1. yttrium lutetium boride Y3LuB4 (Cm), +1.6% biaxial strain in (001), no Poisson relaxation: DFT-LDA near-Fermi-level density of states (DOS, window half-width ≈ 0.2 eV) 0.669 states/eV per atom
2. GePbSe2Sn2Te2 (Pm), under biaxial strain of +1.6% in the (001) plane: rVV10 energy difference ΔE with respect to the unstrained lattice 3.268 meV/atom, direction-averaged in-plane stress σ_ip (positive for tension) 1.004 GPa
3. ordered Cd0.5Zn0.5S0.75Te0.25 (P3m1), in the Mg2Zn2S3Te lattice: TASK theoretical minimum direct band gap 0.945 eV
4. intermetallic Sc4MoAl3 (I4/mmm): SCAN near-Fermi-level density of states (DOS, window half-width ≈ 0.2 eV) 0.420 states/eV per atom
5. AlBP2 (Pmn2_1), uniaxial [100] strain of +0.75%: HSE theoretical minimum direct band gap 1.393 eV
6. calcium gold fluoride CaAuF5 (P-1), under biaxial strain of -1% in the (001) plane: GGA-PBEsol (remark: without LO-TO splitting) top zone-centre optical mode 596 1/cm
7. intermetallic ZnPdCuSn (I-4m2): rev-vdW-DF2 volume per atom 16.2 Å³/atom
8. intermetallic Ta5Mo (Cmmm): GGA-PBEsol lowest q = 0 optical phonon frequency ν_opt (minus sign if imaginary) 93.83 1/cm, total EPC strength λ 0.759, electronic mean free path ℓ at 300 K 4.319 nm